Crystal  Space group  Theory  Remark  net magnetization [μ_B/atom]
BiCa2TlO6  P2_1/c, no. 14  r²SCAN  -  0.00
LaTlOSe  R-3m, no. 166  r²SCAN  -  0.00
PdTiGe  P2_1/m, no. 11  r²SCAN  -  0.00
TiICl2  C2/m, no. 12  r2SCAN+U  the magnetic order is undecided  0.25
Cs2Ge2O3  I2_13, no. 199  r2SCAN+rVV10  -  0.00
Co2LaTlO6  P2_1, no. 4  r2SCAN+U  -  0.40
NaNO3  R3m, no. 160  GGA-PBE  -  0.00
Ni4LiO5  I4/m, no. 87  r2SCAN+U  -  0.00
Sc3Be4Ge2  P-3m1  r²SCAN  -  0.00
Ca(ClO4)2·4H2O  P-1  r2SCAN+D3  -  0.00
Cs2Sr9Te9  I4/mmm  r2SCAN+rVV10  -  0.05
NaLiCr2S4  Imma  GGA-PBE  -  0.75
MgCN3H3  P63/m  r²SCAN  -  0.00
Sr2Sc6O3  I4/mmm  r²SCAN  -  0.00
LiVCl3  P63/mmc  GGA-PBE  -  0.00
TcNbSi  P-62m, no. 189  r²SCAN  -  0.00
elpasolite NpNaCs2Cl6  -  r2SCAN+rVV10  the magnetic order is undecided  0.40
VCs2Cl6  I4/mmm, no. 139  r2SCAN+U+rVV10  the magnetic order is undecided  0.11
TaUKO6  P4/nmm, no. 129  r²SCAN  -  0.00
LiCl·H2O  Cmcm, no. 63  r2SCAN+D3  -  0.00
AuNa2H6  Fm-3m, no. 225  r²SCAN  -  0.00
CsFeSbBr6  P-1  r2SCAN+rVV10  the magnetic order is undecided  0.44
BeClF  Cmc21  r2SCANh  -  0.00
Zn2Co2La  I4/mmm, no. 139  GGA-PBE  -  0.00
Ir3Se8  R-3, no. 148  r²SCAN  -  0.00
Mn2GeRuO6  R-3, no. 148  r2SCAN+U  the magnetic order is undecided  0.00
PtIBr  Pc  r2SCAN+rVV10  -  0.00
Tl2Lu  Cmmm, no. 65  r²SCAN  -  0.00
Ga4NiCuS8  P1, no. 1  r²SCAN  -  0.00
TlSbTe2  R-3m, no. 166  r²SCAN  -  0.00
Ba2Ag6Al11  R-3m  r²SCAN  -  0.00
UNiSr2O6  R-3, no. 148  r2SCAN+U  -  0.00